DFT results

[DFT (PBEsol)] Na4H2O2BrCl (space group Pm): calculated band gap Eg = 3.51 eV
[TASK] MgPbPAs (space group I2₁2₁2₁, no. 24): calculated band gap Eg = 0.93 eV
[hybrid DFT (HSE06)] Ag₂CdGeSe₂Te₂ (space group Fmm2, no. 42), on the lattice of Ag2CdSiSe2Te2: calculated band gap Eg = 0.49 eV
[B3PW91] CuAgHgSnS₄ (space group I4̄, no. 82), +0.75% biaxial strain in the (001) plane: calculated band gap Eg = 1.00 eV
[HSE12s] LiAgIn2SeS3 (space group P1): calculated band gap Eg = 2.35 eV
[B3LYP] cesium potassium gold phosphide CsKAuP (space group P2₁/m, no. 11), at 1 GPa: calculated band gap Eg = 1.82 eV
[AM05] Ga₃BN₂P₂ (space group P4̄m2, no. 115): calculated band gap Eg = 0.26 eV
[hybrid DFT (HSE06)] molybdenum nickel silicide Mo₂NiSi₂ (space group P4/mbm, no. 127): calculated band gap Eg = 0.00 eV
[HISS] Ba2Ag2Cd2S5 (space group C2/m): calculated band gap Eg = 2.51 eV
[DFT (r2SCAN)] Hf₂IClBr₄ (space group Pm, no. 6): calculated band gap Eg = 0.19 eV
[DD-RSH-CAM] In₂Al₂NP₃ (space group C2, no. 5), on the lattice of Ga2Al2NP3: calculated band gap Eg = 1.37 eV
[DFT (r2SCAN)] Mg4NiCu (space group I422): calculated band gap Eg = 0.00 eV
[hybrid DFT (HSE06)] TaHf₂W₃ intermetallic (space group P4/mmm, no. 123), on the lattice of TaNb2W3: calculated band gap Eg = 0.00 eV
[hybrid DFT (HSE06)] Li₃NbO₄ (lithium orthoniobate) (space group I4/mmm, no. 139), +1.5% biaxial strain in the (110) plane: calculated band gap Eg = 2.66 eV
[DFT-LDA] Y3Zn2CdIn6 (space group C2/m): calculated band gap Eg = 0.00 eV
[DFT (r2SCAN)] MgIr2Sn2 (space group P-3m1), -1.5% biaxial strain in the (11-20) plane: calculated band gap Eg = 0.00 eV
[DFT (PBEsol)] YCuZnAl intermetallic (space group R3m, no. 160): calculated band gap Eg = 0.00 eV
[DFT-LDA] nickel indium germanide Ni₄InGe₃ (space group Im3̄m, no. 229), on the lattice of Ni4AlGe3: calculated band gap Eg = 0.00 eV
[HSE12s] strontium aluminum germanide Sr₂Al₃Ge (space group R3̄m, no. 166), on the lattice of Sr2Al3Sn: calculated band gap Eg = 0.00 eV
[hybrid DFT (HSE06)] beta-NaFeO2-type magnesium silicon nitride, +0.8% biaxial strain in the (001) plane: calculated band gap Eg = 5.40 eV [measured: unstrained MgSiN2 (Pna21): band gap 5.6 eV (X-ray emission and absorption)]
[HISS] CdRh₂In intermetallic (space group Fm3̄m, no. 225): calculated band gap Eg = 0.00 eV
[PBEsol0] Tl2HfBr2I4 (space group C2/m): calculated band gap Eg = 3.63 eV
[SCAN0] AlNbO₄ (aluminium niobate) (space group P2/c, no. 13): calculated band gap Eg = 5.84 eV
[hybrid DFT (HSE06)] Al₂AsBi (space group R3m, no. 160), on the lattice of Al2AsSb: calculated band gap Eg = 0.61 eV
[PBEsol+D3(BJ)] barium calcium oxide BaCa₃O₄ (space group Cmmm, no. 65): calculated band gap Eg = 2.58 eV
[hybrid DFT (HSE06)] BaMg₂Bi₂ intermetallic (space group I4/mmm, no. 139): calculated band gap Eg = 0.59 eV
[hybrid DFT (HSE06)] MgCu₂Sn₂ intermetallic (space group C2/m, no. 12): calculated band gap Eg = 0.00 eV
[r2SCAN-L] titanium platinum silicide TiPtSi (space group P6₃mc, no. 186): calculated band gap Eg = 0.00 eV
[hybrid DFT (HSE06)] ZrVGa intermetallic (space group I4/mmm, no. 139): calculated band gap Eg = 0.00 eV
[hybrid DFT (HSE06)] SrPtGe3 (space group I4mm): calculated band gap Eg = 0.00 eV [measured: band gap 0 eV (BaNiSn3 type, a metal, no gap)]
[hybrid DFT (HSE06)] gold indium gallium telluride Au₂InGaTe₄ (space group I4̄2m, no. 121): calculated band gap Eg = 0.00 eV
[hybrid DFT (HSE06)] InGaZnO₄ (IGZO) (space group R3m, no. 160), at 16 GPa: calculated band gap Eg = 3.33 eV [measured: InGaZnO4 (R-3m) at ambient pressure: band gap 3.5 eV (single crystal)]